DFT results

With r2SCAN+rVV10, we obtain for the reaction Si-O + H2S → Si-SH + H-O of one molecule with one Si-O bond in porous OSG (SiCOH) with CH3/Si = 2/3 (Si₂₇C₁₈O₄₅H₅₄ cell) (TS for attack on Si with 4 O ligands, at one bond of length 1.61 Å selected for a low transition state, leaving O attached to 2 Si at 146° relative to the bond) (remark: the glass is a bond-switching model) a separation between the Si under attack and the departing O of 1.87 angstrom, an internuclear distance r between the attacked silicon and the sulfur of the attacking molecule of 2.43 angstrom, a distance between the S of the molecule and the transferred H of 2.01 angstrom and a r(leaving O···transferred H) of 1.02 angstrom.
With r²SCAN, we obtain for N on C's site next to interstitial N in 4H-SiC [P63mc] (in its lowest form at each charge) (remark: the pair may not be bound; not checked against measurements) a lowest of the three principal elastic dipole components, charge +2, Fermi level pinned to the VBM (positive = lattice dilation) of 2.5 eV, a middle principal elastic dipole moment at charge +2, Fermi level at VBM (sign convention: positive expands the crystal) of 7.3 eV and an elastic dipole tensor, max. principal value (q = +2, E_F at VBM, > 0 for expansion) of 23.7 eV.
Calculations on gaseous Hf(CH3S)Cl3 with ωB97X-D3(BJ) yield a magnitude of the dipole moment of 2.12 D.
With HISS, we obtain for N-on-O substitutional defect near the amorphous Al₂O₃/amorphous In₃GaZn₂O₈ heterointerface (z = 2.4 Å into a-In₃GaZn₂O₈ (z = 0 at interface 1), bonding neighbors: 2 Ga, 1 Zn) (remark: one site in one model; a metastable level in HSE06; includes a wider rearrangement of the stack; not converged with the cell's size; the same calculation in HSE06 missed its lab check) a thermodynamic charge-state transition energy (+3/+2) measured from the valence band top of amorphous In₃GaZn₂O₈ of 1.94 eV and a thermodynamic charge-state transition energy (+1/0) measured from the valence band top of amorphous In₃GaZn₂O₈ of 1.72 eV.
With LDA, we obtain for perovskite-phase SrTiO₃ with Bi occupying 4 of the Sr sites and Sc occupying 4 of the Ti sites in 8 formula units (monoclinic Cc, single special quasirandom structure at zero stress, pseudocubic axes a ≤ b ≤ c) (remark: not checked against measurements; omits the quantum motion that keeps real SrTiO3 non-polar; includes local shifts around the defects) a mean polar displacement Δ_Ti along a of 0.045 angstrom, a mean Ti polar displacement ⟨u_b⟩ of 0.128 angstrom and an average polar shift of Ti in the c direction of 0.128 angstrom.
With PW6B95-D3(BJ)//ωB97X-D3(BJ), we obtain for the reactant complex of the gas-phase abstraction Rh(EtCp)(cod) + H → Rh(cyclo[CH2CH2CHCHCH2CHCHCH])(EtCp) + H2 (doublet; cod: 1,5-cyclooctadiene) (remark: not checked against measurements) a relative enthalpy at 298 K (vs. separated reactants) of -0.8 kJ/mol.
With r²SCAN, we obtain for a near-interface Ga dangling bond backed by three N, Al₂SiO₅ on GaN(0001) (0.9 Å into the GaN from interface 1, the Ga face, (0001), of GaN against Al2SiO5, total charge 0, reaction: among the atoms of Ga• + H2, a step that breaks H-H and forms Ga-H) (remark: one path at one site in one model; a more direct path may be much lower; not checked against measurements) a transition-state energy relative to the isolated neutral dangling bond and gas-phase H₂ of 1.64 eV.
With PBEsol, we obtain for lateral Cu diffusion within the coincidence-lattice interface of Ir(111) on N-terminated TiN(111) (surface cell ratio 16:13, misorientation 13.9°, ε1 = 0.8% and ε2 = 0.8% in TiN) (remark: the same calculation in r2SCAN missed its lab check; an idealized interface) an E_m(Cu_i) along [-101], interstitial or interstitialcy of 1.75 eV and an E_m(Cu_i) along [1-21], interstitial or interstitialcy of 1.75 eV.
With rev-vdW-DF2, we obtain for solid Ir(cod)(C5H5) (molecular crystal, space group P21/c, 4 formula units per primitive cell, hypothetical packing copied from the Co analogue) (remark: this method missed its lab check on differences between like compounds; this functional's sublimation energies depend on the pseudopotentials) an enthalpy of sublimation at 298 K of 100.2 kJ/mol.
Calculations on Mn on Ge's site in diamond-cubic Ge [Fd-3m] (at the measured lattice, charge -1, spin 2, about Cs symmetry, nucleus: Ge with 3 Ge at 2.43 to 2.44 Å and 1 Mn at 2.46 Å, 2.46 Å from the atom with the most spin) with r2SCAN on HSE06 geometries yield a spin-up minus spin-down electron count in the atom's Voronoi cell of -0.006 electrons.
With ωB97M-V/SMD//B3LYP-D4, we obtain for the first intermediate in the aqueous cleavage of the Sc-O bond of Sc(OH)2(H2O)-OSi(OH)3 (a cluster model of a silicate of Sc) by HF2⁻ (3 further explicit waters, etchant at 1 mol/L, a path on which the metal first binds the new group; at this point: with the bond whole and a new group other than water on the metal) a Wiberg bond order between the central Sc and the leaving O of 0.49, an IAO atomic charge at the Sc centre of 1.37 e, a q_IAO(leaving O) of -1.03 e and a Wiberg bond order (WBO) of the new scandium–fluorine bond of 0.61.
With rev-vdW-DF2, we obtain for the reaction Mo(CH3C(CH2)(CH3)N)((CH3)3CN)* → Mo((CH3)3CN)* + CH3C(CH2)(CH3)N* on Mo/Si-terminated tetragonal MoSi2(110) (remark: this method missed its lab check) a forward activation barrier from the adsorbed reactant of 1.45 eV.
Calculations on dissociation of adsorbed Al(CH₃)₂Cl into Al(CH₃)₂* and Cl* on the Al/Ni-terminated (110) surface of NiAl at an EtCp precoverage of 3.0 nm⁻² (1.64 nm² surface supercell) with harmonic transition-state theory on r2SCAN+rVV10//rev-vdW-DF2 (remark: the same calculation in rev-vdW-DF2 missed its lab check on clean surfaces' barriers; it may split as it lands; getting through the layer probably has a higher barrier; may be too fast, as any rise to the separated fragments isn't counted) yield a log10 of the forward rate constant in s⁻¹ at 200 °C of -2.1, a log10 of the forward rate constant in s⁻¹ at 300 °C of 0.3 and a log10 of the forward rate constant in s⁻¹ at 400 °C of 2.0.
With RPBE//rev-vdW-DF2, we obtain for the reaction Ti(C6H6)2* → Ti(cyclo[CCHCHCHCHCH])(C6H6)* + H* on Si-terminated C54-TiSi2(111) precovered with 1.7 C6H6 per nm² (1.82 nm² cell) (remark: the barrier may be too low, as DFT didn't follow the whole path; any barrier to entering the layer is left out) a transition-state energy relative to the gas-phase reactant of 1.32 eV.
Calculations on an O vacancy with Mg in place of Hf beside it near the interface of amorphous HfO2 on amorphous In2O3 (depth in a-In₂O₃ = 0.6 Å, relative to interface 1) with HSE06 (remark: one site in one model) yield a net spin magnetic moment in charge state 0 of 0.00 μ_B.
With DD-PBE0 on HSE06 geometries, we obtain for a Si substitutional on La in hexagonal La₂O₃ (charge 0, spin 1/2, about Cs symmetry, nucleus: O with 4 La at 2.33 to 2.44 Å, 2.44 Å from the atom with the most spin, mean of 2 alike) (remark: this charge is never the stable one; probably depends on the cell's size) an a_iso(¹⁷O) of -2.38 MHz, a ¹⁷O dipolar hyperfine coupling T (A∥ = a_iso + 2T) of -4.23 MHz, a C_Q(¹⁷O) of 1.01 MHz and a spin-up minus spin-down electron count in the atom's Voronoi cell of 0.080 electrons.